At the r²SCAN+rVV10 level, (Zn, Mo) co-doped layered hexagonal AlN with 25% Zn and 8.33% Mo on the cation sites, layers held flat (stress-free, one quasi-random Al32Zn12Mo4N48 cell) (remark: an electronic state is unsure) shows an effective coordination number (ECN) of Al of 4.3, a mean bond distance of Al to its bonded neighbours of 1.935 Å, an effective coordination number (ECN) of Mo of 4.1, a mean bond distance of Mo to its bonded neighbours of 1.933 Å, an effective coordination number (ECN) of Zn of 4.5 and a mean bond distance of Zn to its bonded neighbours of 2.055 Å.
According to r²SCAN+rVV10, AlN in the NaCl (B1) structure containing 16.7% lithium and 16.7% phosphorus on the metal sites (stress-free, one quasi-random Al32Li8P8N48 cell) has an effective coordination number (ECN) of Al of 5.5, a mean bond distance of Al to its bonded neighbours of 2.006 Å, an effective coordination number (ECN) of P of 4.2, a mean bond distance of P to its bonded neighbours of 1.705 Å, an effective coordination number (ECN) of Li of 5.3 and a mean bond distance of Li to its bonded neighbours of 2.116 Å.
At the r²SCAN+rVV10 level, rock salt AlN with As on 8.33% of the anion sites (stress-free, Al48N44As4 cell) shows an effective coordination number (ECN) of Al of 5.0, a mean bond distance of Al to its bonded neighbours of 2.009 Å, an effective coordination number (ECN) of N of 5.3, a mean bond distance of N to its bonded neighbours of 2.006 Å, an effective coordination number (ECN) of As of 5.9 and a mean bond distance of As to its bonded neighbours of 2.425 Å.
According to r²SCAN+rVV10, (Mg, Ti) co-doped layered hexagonal AlN with 8.33% Mg and 8.33% Ti on the cation sites, layers held flat (clamped to the wurtzite phase's (0001) plane at +1% biaxial strain, one quasi-random Al40Mg4Ti4N48 cell) has an effective coordination number (ECN) of Al of 3.8, a mean bond distance of Al to its bonded neighbours of 1.861 Å, an effective coordination number (ECN) of Mg of 4.2, a mean bond distance of Mg to its bonded neighbours of 1.990 Å, an effective coordination number (ECN) of Ti of 4.2 and a mean bond distance of Ti to its bonded neighbours of 1.917 Å.
At the r²SCAN+rVV10 level, HfO2 + 6.25 at.% Al + 6.25 at.% P (cation basis), orthorhombic Pbca, antipolar (stress-free, one quasi-random Hf28Al2P2O64 cell) shows an effective coordination number (ECN) of Al of 4.9, a mean bond distance of Al to its bonded neighbours of 1.919 Å, an effective coordination number (ECN) of Hf of 6.6, a mean bond distance of Hf to its bonded neighbours of 2.123 Å, an effective coordination number (ECN) of P of 4.0 and a mean bond distance of P to its bonded neighbours of 1.562 Å.